Simulation summary

the reaction AlI3* → AlI2* + I* on Al/Co-terminated CoAl(110) precovered with 3.3 I per nm², 0.91 nm² cell
functional: rev-vdW-DF2
remark: this method missed its lab check on clean surfaces' barriers
forward barrier E_a,fwd, referenced to the adsorbed reactant: 0.20 eV
E_TS − E(gas-phase reactant): -2.52 eV
difference in gas-referenced transition-state energy between the covered and clean surfaces (covered − clean): 0.91 eV

splitting of surface-bound HCOOH into surface-bound CHOH and one O adatom on Mo(321) with C6H5C2H5 preadsorbed at an areal density of 1.2 nm⁻², 1.67 nm² cell, PhEt: ethylbenzene
functional: rev-vdW-DF2
remark: this method missed its lab check on clean surfaces' barriers
forward barrier E_a,fwd, referenced to the adsorbed reactant: 0.42 eV
activation energy of the reverse reaction from the separately adsorbed products: 1.58 eV

ligand dissociation Al(acac)* → Al* + acac* on the Al/Ru termination of RuAl(110), acac: acetylacetonate
functional: optB88-vdW//rev-vdW-DF2
remark: the same calculation in rev-vdW-DF2 missed its lab check; a much lower path may exist; DFT didn't follow the whole path
forward barrier E_a,fwd, referenced to the adsorbed reactant: 1.33 eV

SiH4* → SiH3* + H* on a RuSi(110) slab (CsCl type, Ru/Si-terminated) with a preadsorbed Cl coverage of 8.2 nm⁻², slab cell with a surface area of 0.97 nm²
functional: RPBE//rev-vdW-DF2
remark: the surface itself rearranges; the layer has a lower arrangement that the search missed; the layer rearranges into a higher form than its reference, and a lower one may exist; the search may have missed a lower arrangement of the layer; the reactant is unbound in this method, so this means little
forward barrier E_a,fwd, referenced to the adsorbed reactant: 0.41 eV

surface step NO_ads → N_ads + O_ads on D0_23-ZrAl3(110) (Al-terminated)
functional: rev-vdW-DF2
remark: this method missed its lab check
forward barrier E_a,fwd, referenced to the adsorbed reactant: 0.15 eV

the reaction Ir(hfac)(CO)2* → Ir(CF3C(O)CC(CF3)O)(CO)2* + H* on Ir(111) precovered with 23.0 B per nm², 1.61 nm² cell, hfac: hexafluoroacetylacetonate
functional: r2SCAN+rVV10//rev-vdW-DF2
remark: the same calculation in rev-vdW-DF2 missed its lab check on clean surfaces' barriers; the surface itself rearranges; the layer rearranges into a higher form than its reference, and a lower one may exist; the layer has a lower arrangement that the search missed; the search may have missed a lower arrangement of the layer
forward barrier E_a,fwd, referenced to the adsorbed reactant: 2.17 eV

reaction Ru(cymene)(tmm)* → Ru(tmm)* + cymene* on Ru(0001) precovered with 5.0 H per nm², 1.59 nm² cell, cymene: p-cymene, tmm: trimethylenemethane
functional: rev-vdW-DF2
remark: this method missed its lab check on clean surfaces' barriers; the search may have missed a lower arrangement of the layer; the saddle is mainly another motion than the bond's breaking
forward barrier E_a,fwd, referenced to the adsorbed reactant: 0.90 eV

cleavage of Si2Cl6* into SiCl2SiCl3* + Cl* on a CoSi2(111) slab terminated by Si and pre-covered by 1.8 PF3 per nm², slab cell with a surface area of 1.12 nm²
functional: rev-vdW-DF2
remark: this method missed its lab check on clean surfaces' barriers
forward barrier E_a,fwd, referenced to the adsorbed reactant: 1.12 eV
E_TS − E(gas-phase reactant): 0.50 eV
difference in gas-referenced transition-state energy between the covered and clean surfaces (covered − clean): 0.15 eV

*CH3CCHC(CH3)O → *CH3CCHCCH3 + *O on Ni2Al3(10-11) (Al-terminated)
functional: optB88-vdW//rev-vdW-DF2
remark: the same calculation in rev-vdW-DF2 missed its lab check
forward barrier E_a,fwd, referenced to the adsorbed reactant: 0.24 eV

SiH3N(CH3)2(ads) → N(CH3)2(ads) + SiH3(ads) on TaSi2(10-12) (Si termination, Br precoverage 7.9 nm⁻²), slab cell with a surface area of 1.53 nm²
functional: r2SCAN+rVV10//rev-vdW-DF2
remark: the same calculation in rev-vdW-DF2 missed its lab check on clean surfaces' barriers; the surface itself rearranges; an adsorbed state may be short-lived; it may split as it lands; the layer has a lower arrangement that the search missed; the saddle has no imaginary mode on a rigid slab; the layer rearranges into a higher form than its reference, and a lower one may exist; may include a further rebuilding of the surface; a lower path, on which other bonds change too, may exist
forward barrier E_a,fwd, referenced to the adsorbed reactant: 3.66 eV

*CH3C(CH3)NCHCHN → *CH3C(CH2)NCHCHN + *H on NiAl(100) (Al-terminated)
functional: optB88-vdW//rev-vdW-DF2
remark: the same calculation in rev-vdW-DF2 missed its lab check
forward barrier E_a,fwd, referenced to the adsorbed reactant: 1.15 eV

reaction Hhfac* → hfac* + H* on Al/Cu-terminated θ-CuAl2(101), Hhfac: hexafluoroacetylacetone (enol), hfac: hexafluoroacetylacetonate
functional: r2SCAN+rVV10//rev-vdW-DF2
remark: the same calculation in rev-vdW-DF2 missed its lab check; the surface itself rearranges
forward barrier E_a,fwd, referenced to the adsorbed reactant: 1.05 eV
E_TS − E(gas-phase reactant): -1.24 eV

reaction Si2Cl6* → SiCl2SiCl3* + Cl* on Si-terminated IrSi(011) (axes b < a < c) precovered with 3.8 PF3 per nm², slab cell with a surface area of 1.57 nm²
functional: RPBE//rev-vdW-DF2
remark: the saddle has no imaginary mode on a rigid slab; the saddle is mainly another motion than the bond's breaking; the reactant is unbound in this method, so this means little
forward barrier E_a,fwd, referenced to the adsorbed reactant: 2.11 eV

the reaction Ta(CH3O)(NH2)* → Ta(CH3OH)(NH)* on N-terminated ε-TaN(10-11)
functional: r2SCAN+rVV10//rev-vdW-DF2
remark: the same calculation in rev-vdW-DF2 missed its lab check
forward barrier E_a,fwd, referenced to the adsorbed reactant: 1.76 eV

Co(CH2CCH2)(CO)2* dissociation into Co(CH2CCH2)(CO)* and CO* on Co(0001)
functional: RPBE//rev-vdW-DF2
remark: the saddle has no imaginary mode on a rigid slab; an earlier saddle may be higher; the top lies below the separated reactants or products
forward barrier E_a,fwd, referenced to the adsorbed reactant: -0.19 eV

reaction SiC(CH3)(CHC(CH3)(O))(O)* → acac* + Si* on Rh(100), acac: acetylacetonate
functional: RPBE//rev-vdW-DF2
remark: the top lies below the separated reactants or products
forward barrier E_a,fwd, referenced to the adsorbed reactant: -0.02 eV